According to HSE06+D3(BJ), Sc3VO4Br4 (space group No. 42) (at 6 GPa) has a lowest optical phonon at the zone centre (negative if imaginary) of 49.32 cm⁻¹. At the SevenNet-l3i5 (machine-learned potential) level, Ta2RhAl3 (space group P63/mmc) shows a shear modulus (Hill average) of 59.29 GPa, a Young's modulus (Hill average) of 158.8 GPa, an elastic constant C11 of 240.0 GPa, an elastic constant C12 of 123.3 GPa, an elastic constant C13 of 118.9 GPa and an elastic constant C33 of 277.0 GPa. According to r²SCAN, KAgF2 (space group No. 194) has a hole mass (harmonic mean over directions) of 5.680 m_e. At the GGA-PBEsol level, BaAg2TiF8 (space group No. 10) shows a volume of 15.7 Å³ per atom. At the HSE level, Ti2AgAl8 (space group No. 123) shows a density of states within about 0.4 eV of the Fermi level of 0.308 states/eV per atom. According to GGA-PBEsol, ordered KLiSe0.5Te0.5 (space group No. 99) (+1.2% uniaxial strain along [110]) (remark: without LO-TO splitting) has a highest zone-center phonon frequency of 348 cm⁻¹. According to GGA-PBEsol, In2AlSb3 (space group P3m1) (remark: without LO-TO splitting) has a highest zone-center phonon frequency of 306 cm⁻¹. At the r²SCAN level, MgHg2S3 (space group No. 71) shows a density of 7.165 g/cm³, a mean distance to the nearest neighbour of 2.661 Å, a lattice constant a of 3.867 Å, a lattice constant b of 5.334 Å, a lattice constant c of 11.72 Å and a mean distance from the Hg site to its 6 nearest neighbours of 2.756 Å. According to PET-OMat-S (machine-learned potential), Ba3Mg2Cu2As4 (space group No. 164) has a formation energy of -0.83 eV per atom. According to PET-MAD-S 1.6 (machine-learned potential), CaAgZnAl2 (space group No. 44) has a formation energy of -0.27 eV per atom. At the WC level, LaTiBiO6 (space group P312) shows a volume of 14.2 Å³ per atom. At the r²SCAN level, Mg2SO (space group No. 65) (+5.4% shear strain between [010] and [100]) shows a calculated band gap of 2.79 eV. According to PET-MAD-S 1.6 (machine-learned potential), Pb4MgS5 (space group No. 166) has a volume of 24.9 Å³ per atom. At the PBEsol+DMFT level, HfNbSnC (space group P-3m1) shows a calculated band gap of 0.00 eV. At the GGA-PBEsol level, YNbSi (space group No. 129) shows a formation energy of -0.68 eV per atom. According to HSE, GaAl2B2Sb5 (space group R3m) has a calculated smallest direct gap of 0.178 eV.